zinc aluminate spinel, neutral Zn vacancy, 28-atom cell, from the pure elements
functional: MACE-MPA-0 (machine-learned potential)
formation energy: 6.2 eV

Ag₃Cu₃Sn₂ intermetallic (space group Pmm2, #25), neutral Sn vacancy (site 1 of 2), under -0.75% of biaxial strain in the (100) plane (on the ordered crystal's own axes), 32-atom cell, from the pure elements
functional: r²SCAN
remark: doubtful: it includes the strain energy of another functional's geometry
formation energy: 0.5 eV

Fe3Sn (space group Fm-3m), neutral Fe-on-Sn antisite, 32-atom cell, Sn-rich
functional: r²SCAN
remark: doubtful: it includes the strain energy of another functional's geometry
formation energy: -1.6 eV

nickel monosilicide (space group Pmmn, #59), neutral C interstitial defect, 32-atom cell, Ni-rich
functional: GGA-PBEsol
formation energy: 3.7 eV

AgAl intermetallic (space group Pm, #6), neutral Ag vacancy (site 4 of 4), 32-atom cell, Ag-rich
functional: r²SCAN
formation energy: 0.5 eV

rock-salt zirconium nitride (space group Fm-3m, #225), neutral N vacancy, 32-atom cell, Zr-rich
functional: GGA-PBEsol
formation energy: -0.4 eV

AlGa3AsP3 (space group R3m), neutral Ga vacancy, 32-atom cell, from the pure elements
functional: r²SCAN
remark: doubtful: it includes the strain energy of another functional's geometry
formation energy: 4.6 eV

BiSb₃SeTe₅ (space group Cm, #8), neutral Sb vacancy (site 3 of 3), 30-atom cell, from the pure elements
functional: GGA-PBE
remark: doubtful: it includes the strain energy of another functional's geometry
formation energy: 1.3 eV

PbCd₂SeTe₂ (space group Cm, #8), neutral Cd vacancy (site 4 of 4), 36-atom cell, from the pure elements
functional: GGA-PBEsol
formation energy: 1.9 eV

nickel oxide (space group R-3m, #166), neutral F interstitial defect, 28-atom cell, O-rich
functional: GGA-PBEsol
remark: doubtful
formation energy: 1.5 eV

ordered Ge₀.₇₅Si₀.₂₅O₂ (space group P2/m, #10), neutral antisite Si on the Ge sublattice (site 2 of 2), 48-atom cell, from the pure elements
functional: r2SCAN+D3(BJ)-ATM
remark: doubtful: it includes the strain energy of another functional's geometry
formation energy: -3.0 eV

NbWSe₄ (niobium tungsten selenide) (space group P-6m2, #187), neutral Se self-interstitial, 54-atom cell, from the pure elements
functional: PBE+D3(BJ)
formation energy: 2.1 eV

smithsonite (ZnCO3) (space group R-3c), neutral C interstitial, 40-atom cell, from the pure elements
functional: r2SCAN+rVV10
remark: doubtful: it includes the strain energy of another functional's geometry
formation energy: 5.0 eV

ordered Hf₀.₅Zr₀.₅O₂ (space group I4₁/a, #88), neutral Hf vacancy, 24-atom cell, from the pure elements
functional: r2SCAN+rVV10
formation energy: 17.4 eV

Sb4SeTe5 (space group P1), neutral Te vacancy (site 5 of 5), 30-atom cell, from the pure elements
functional: GGA-PBEsol
remark: doubtful: it includes the strain energy of another functional's geometry
formation energy: 1.7 eV

HfTi₂ intermetallic (space group P-3m1, #164), neutral Ti vacancy (next to 12 Ti), 24-atom cell, Ti-rich
functional: SevenNet-0 (machine-learned potential)
formation energy: 1.6 eV